Simulation summary

## MnNi₂Pd₉ (P4/mmm, no. 123)
DFT (r2SCAN) results
E_form: -0.10 eV per atom